{"formula": "Pb2CPNIBr", "sg": "Pm, monoclinic", "xc": "DFT-PBEsol", "E_form [eV per atom]": -0.2}
{"formula": "Ca3HfTiO7", "sg": "I4mm", "xc": "DFT-PBEsol", "E_form [eV per atom]": -3.2}
{"formula": "CuOF", "sg": "C2/m", "xc": "DFT-HSE06", "remark": "doubtful: it includes the strain energy of another functional's geometry", "E_form [eV per atom]": -0.8}
{"formula": "Zr2TiS4Se2", "sg": "Cm", "xc": "rev-vdW-DF2", "E_form [eV per atom]": -1.5}
{"formula": "Sc2HfIn", "sg": "P4/mmm, tetragonal", "xc": "DFT-HSE06", "E_form [eV per atom]": -0.3}
{"formula": "Ba5Bi2O2", "sg": "P4/mmm, tetragonal", "xc": "DFT-HSE06", "remark": "doubtful: it includes the strain energy of another functional's geometry", "E_form [eV per atom]": -1.8}
{"formula": "Mg3Hg3Se4Te2", "sg": "P3m1, trigonal", "xc": "AM05", "E_form [eV per atom]": -0.7}
{"formula": "Mg4Pt3Zn", "sg": "P4/mmm, tetragonal", "xc": "r2SCAN-L", "remark": "doubtful: it includes the strain energy of another functional's geometry", "E_form [eV per atom]": -0.7}
{"formula": "TaW6Mo", "sg": "P4/mmm", "xc": "DFT-PBEsol", "E_form [eV per atom]": -0.1}
{"formula": "HfPt2Ni", "sg": "I4/mmm", "xc": "RPA@r2SCAN", "remark": "doubtful: it includes the strain energy of another functional's geometry", "E_form [eV per atom]": -0.9}
{"formula": "InGa2BP4", "sg": "P-42m", "xc": "PET-OMat-S (machine-learned potential)", "E_form [eV per atom]": -0.2}
{"formula": "YSiGe", "sg": "P-6m2, hexagonal", "case": "ordered, space group P-6m2, 100% unlike pairs", "xc": "DFT-PBEsol", "E_form [eV per atom]": -0.6}
{"formula": "Nb2MoSe4Te2", "sg": "P-6m2", "xc": "vdW-DF-cx", "remark": "doubtful: it includes the strain energy of another functional's geometry", "E_form [eV per atom]": -0.7}
{"formula": "Sc2NiIn8", "sg": "P4/mmm, tetragonal", "xc": "DFT-PBEsol", "E_form [eV per atom]": -0.3}
{"formula": "AuCo4NiSn2", "sg": "Amm2", "xc": "DFT-PBEsol", "E_form [eV per atom]": 0.1}
{"formula": "In2STe2", "sg": "P2/m, monoclinic", "xc": "HSE06+D3(BJ)", "remark": "doubtful: it includes the strain energy of another functional's geometry", "E_form [eV per atom]": -0.4}
{"formula": "GeSi4C2", "sg": "R3m, rhombohedral", "xc": "DFT-r2SCAN", "E_form [eV per atom]": 0.3}
{"formula": "CoCd2", "sg": "Fddd, orthorhombic", "xc": "DFT-r2SCAN", "remark": "doubtful: it includes the strain energy of another functional's geometry", "E_form [eV per atom]": 0.2}
{"formula": "Fe4CoSn4", "sg": "I4/m, tetragonal", "xc": "MACE-MPA-0 (machine-learned potential)", "E_form [eV per atom]": 0.1}
{"formula": "LuAlC", "sg": "Cmcm", "xc": "DFT-HSE06", "remark": "doubtful: it includes the strain energy of another functional's geometry", "E_form [eV per atom]": -0.5}
{"formula": "Mg2Hg6S5Se3", "sg": "P3m1, trigonal", "xc": "vdW-DF2", "E_form [eV per atom]": -0.4}
{"formula": "Mg3LuTi2N3O3", "sg": "C2/m, monoclinic", "xc": "SevenNet-0 (machine-learned potential)", "E_form [eV per atom]": -2.1}
{"formula": "Zr2Se3Te", "sg": "P-6m2, hexagonal", "xc": "rev-vdW-DF2", "E_form [eV per atom]": -1.1}
{"formula": "LaScPtCoZn4", "sg": "Amm2, orthorhombic", "xc": "r2SCAN+rVV10", "E_form [eV per atom]": -0.4}
{"formula": "GaAl4P4Bi", "sg": "R3m, rhombohedral", "xc": "DFT-r2SCAN", "E_form [eV per atom]": -0.5}
{"formula": "zinc-blende TaN", "sg": "F-43m", "xc": "TPSS", "E_form [eV per atom]": -0.6, "measured": "TaN (hexagonal): formation enthalpy = -251 kJ/mol (298 K)"}
{"formula": "BaZnPbGa2", "sg": "Imm2, orthorhombic", "xc": "r2SCAN+SOC", "E_form [eV per atom]": -0.4}
{"formula": "CoPS", "sg": "Pca2_1, orthorhombic", "xc": "WC", "E_form [eV per atom]": -0.7}
{"formula": "ZrCo2In", "sg": "Fm-3m", "xc": "PET-OMat-S (machine-learned potential)", "E_form [eV per atom]": -0.3}
{"formula": "NbMo2Se2Te4", "sg": "P3m1, trigonal", "xc": "DFT (LDA)", "E_form [eV per atom]": -0.5}
{"formula": "Ta2Ru5", "sg": "R-3m, rhombohedral", "xc": "DFT-r2SCAN", "E_form [eV per atom]": 0.1}
{"formula": "CoNiAl2", "sg": "Fm-3m, cubic", "xc": "AM05", "E_form [eV per atom]": -0.6}